Calculated properties

Q: What does HSE06-D3(BJ)//r2SCAN+rVV10 with a ωB97M-V cluster correction give for the reaction Si2H6(g) → SiH3* + SiH3* (dissociative adsorption; SiH3 goes to the Ge atom and SiH3 to the Si atom) at the two atoms of one dimer (bare Ge and bare Si) on 2×1-reconstructed Ge(001), otherwise H-terminated (2.56 nm² cell) (remark: r2SCAN+rVV10 missed its lab check on barriers)?
A: The energy barrier measured from the adsorbed state is 0.99 eV, the transition state energy with respect to the isolated reactants is 0.33 eV, the reverse barrier height Eb,rev is 2.83 eV and the effective energy barrier (largest climb from any state to any later state on the path) is 0.99 eV.

Q: What does ωB97M-V//r2SCAN+rVV10 give for the reaction MeSH → SMe* + H* (by S-H scission, opening one of the surface's Si-O bonds; MeSH = methanethiol) on methylated amorphous SiO2 (a model of SiOCH), with 2.8 Si-CH3 and 1.4 OH per nm² (1.45 nm² cell) (remark: r2SCAN+rVV10 missed its lab check on barriers; one patch of a glass that a learned potential made; the slab may have a lower form)?
A: The reaction barrier from the adsorbed state is 1.61 eV and the TS energy relative to separated reactants is 1.07 eV.

Q: What does RPBE//r2SCAN+rVV10 give for the reaction HfCl4 → HfCl3* + Cl* (dissociative adsorption) on bare Al2O3(0001) (α phase) (1.37 nm² cell) (remark: r2SCAN+rVV10 missed its lab check on barriers)?
A: The energy barrier measured from the adsorbed state is 0.03 eV, the transition state energy with respect to the isolated reactants is -2.28 eV and the reverse barrier height Eb,rev is 0.13 eV.

Task: estimate the RPBE//r2SCAN+rVV10 result for the reaction Si-H* + SiMe3(NC4H8) → Si-SiMe3* + pyrrolidine (ligand exchange on a hydrogen-ended surface) on H-saturated Si(100)-(2×1) dimer surface, one H per dimer atom (1.18 nm² cell) (remark: not checked against measurements).
Answer: energy barrier measured from the adsorbed state 1.50 eV, transition state energy with respect to the isolated reactants 1.87 eV, barrier for the back reaction of the adsorbed products 1.19 eV and maximum uphill energy along the full pathway through desorption, from any state to any later one 1.87 eV

Q: What does RPBE//r2SCAN+rVV10 give for the etch step NF3(g) → F (on 1 Al) + 2 F (each on 2 Al) + N (on 2 Al and 2 Ni) (NF3 breaking its N-F bond) on adsorbate-free NiAl(110) (0.92 nm² cell) (remark: not checked against measurements)?
A: The energy barrier from the adsorbed state is 0.62 eV, the TS energy relative to separated reactants is 0.72 eV, the transition-state energy relative to the final state, ETS − EFS is 9.11 eV and the overall activation barrier (maximum energy increase from any state to a subsequent one) is 0.72 eV.

Q: What does r2SCAN+rVV10 give for the reaction Al (second layer) + Si (top layer) → Al (top layer) + Si (second layer) (direct exchange between the top two layers; the two bonded atoms swap places directly, with no adatom or vacancy to help) on clean Si(001)-2×1 (2.36 nm² cell) (remark: not checked against measurements)?
A: The ΔE‡ is 1.52 eV and the reverse barrier height with respect to an intermediate is 1.91 eV.

Q: What does RPBE//r2SCAN+rVV10 give for the reaction Cl* + H* → HCl(g) (recombinative desorption) at neighbouring atoms of two dimers in one row (Si-Cl and Si-H) on otherwise clean 2×1-reconstructed Si(001) with the first atom's dimer partner replaced by one Ga atom (2.36 nm² cell) (remark: r2SCAN+rVV10 missed its lab check on barriers)?
A: The ΔE‡ is 2.43 eV, the barrier for the back reaction of the adsorbed products is 0.18 eV and the maximum uphill energy along the full pathway through desorption, from any state to any later one is 2.43 eV.

Q: What does r2SCAN+rVV10 give for the reaction MoO2Cl2 → MoO2Cl* + Cl* at a full inhibitor layer of butylphosphonic acid (bound by BuPO3H2 → PC4H10O3* + ½ H2; 5.9 per nm²) on clean Mo(110) (1.54 nm² cell) (remark: not checked against measurements; from a constrained structure, not a true saddle; its electronic state is in doubt; the adsorbed precursor is ionized, so this holds only at about one per cell; the inhibitors move aside, over an unknown barrier)?
A: The reaction barrier from the adsorbed state is 5.46 eV.

Q: What does PBE0-D3(BJ) on r2SCAN+rVV10 geometries give for the reaction Si-Si + H2O → Si-OH + H-Si of one molecule with one Si-Si bond in amorphous SiOₓ with x = 1.5 (modelled as Si44O66) (at the bond with the lowest transition state found) (remark: barely checked against measurements; the glass is a bond-switching model; probably about 0.2 eV too low, to judge by coupled cluster on molecules)?
A: The activation energy relative to the molecule's lowest-energy state next to the bond is 1.46 eV.

Q: What does r2SCAN+rVV10 give for the reaction O-HfCl3* + H2O → O-HfCl2(OH)* + HCl (co-reactant's ligand exchange; following O-H* + HfCl4 → O-HfCl3* + HCl; the grafted Hf is bonded to two O and one OH of the surface) on hydroxylated monoclinic ZrO2(-111) surface with a bridging OH density of 4.5 nm⁻² (1.33 nm² cell) (remark: this method missed its lab check on barriers; a higher saddle may lie on the way; a lower path may exist; the barrier may be largely the molecule's release from another site; the products lie above the transition state; the saddle covers only part of the step)?
A: The energy barrier measured from the adsorbed state is 1.17 eV, the transition state energy with respect to the isolated reactants is -0.24 eV and the maximum uphill energy along the full pathway through desorption, from any state to any later one is 1.88 eV.

Q: What does PBE0-D3(BJ) on r2SCAN+rVV10 geometries give for the reaction Si-N + NH3 → Si-NH2 + H-N of one molecule with one Si-N bond in a-Si3N4 (at one 1.8 Å bond picked for a low transition state, with the attacked Si bonded to 4 N, and the leaving N to 3 Si at angles of 114° and 115° to the bond) (remark: barely checked against measurements; a learned potential made the glass; other bonds change too; probably about 0.2 eV too low, to judge by coupled cluster on molecules; includes the molecule's move from another atom, where it may react more easily; the attacked bond doesn't fully break)?
A: The activation energy relative to the molecule's lowest-energy state next to the bond is 1.70 eV.

Task: estimate the rev-vdW-DF2//r2SCAN+rVV10 result for the reaction [C4H10O3P]* + Ru(tmm)(CO)3 → [C4H10O3P]Ru(tmm)(CO)2* + CO (Ru(tmm)(CO)3 = tricarbonyl(trimethylenemethane)ruthenium) at a full inhibitor layer of butylphosphonic acid (bound by BuPO3H2 → PC4H10O3* + ½ H2; 5.6 per nm²) on bare TiN(100) (1.78 nm² cell) (remark: not checked against measurements; from a constrained structure, not a true saddle; its electronic state is in doubt).
Answer: reaction barrier from the adsorbed state 9.47 eV

Task: estimate the rev-vdW-DF2//r2SCAN+rVV10 result for the etch step *RhF2 + *F → RhF3(g) (the Rh is an adatom, and takes F from the terrace) on Rh(111) with 4.0×10¹⁴ F/cm² on its terrace (0.99 nm² cell) (remark: not checked against measurements; its electronic state is in doubt; r2SCAN+rVV10's magnetism here may be an artefact).
Answer: kinetic barrier 0.40 eV and energy barrier of the back reaction from an intermediate 0.11 eV

Q: What does rev-vdW-DF2//r2SCAN+rVV10 give for the reaction Ru(PhEt)(Et-chd) → Ru(PhEt)* + Et-chd (Ru(PhEt)(Et-chd) = (1-ethyl-1,4-cyclohexadiene)(ethylbenzene)ruthenium) on amorphous Ta2O5 with 4.7 OH per nm² (1.27 nm² cell) (remark: r2SCAN+rVV10 missed its lab check on barriers; a lower path may exist; a structure isn't fully relaxed; one patch of a glass that a learned potential made; the saddle may be that of another motion; the slab has a lower form)?
A: The reaction barrier from the adsorbed state is 2.73 eV and the TS energy relative to separated reactants is 1.48 eV.

Q: What does rev-vdW-DF2//r2SCAN+rVV10 give for the reaction SiH2Cl2(g) → SiH2Cl* + Cl* (dissociative adsorption; SiH2Cl goes to the P atom and Cl to the Si atom) at the two atoms of one dimer (bare Si and bare P) on 2×1-reconstructed Si(001), otherwise H-terminated (2.36 nm² cell) (remark: r2SCAN+rVV10 missed its lab check on barriers; a barrierless path may exist)?
A: The energy barrier measured from the adsorbed state is 0.94 eV, the transition state energy with respect to the isolated reactants is 0.60 eV, the reverse barrier height Eb,rev is 1.31 eV and the effective energy barrier (largest climb from any state to any later state on the path) is 0.94 eV.

Task: estimate the r2SCAN+rVV10 result for the reaction O-H* + SiMe3(NMe2) → O-SiMe3* + HNMe2 (first ligand exchange) on hydroxylated monoclinic HfO2(001), with 7.6 bridging OH per nm² (1.06 nm² cell) (remark: this method missed its lab check on barriers).
Answer: energy barrier measured from the adsorbed state 0.71 eV, transition state energy with respect to the isolated reactants -0.25 eV, barrier for the back reaction of the adsorbed products 1.24 eV and maximum uphill energy along the full pathway through desorption, from any state to any later one 0.71 eV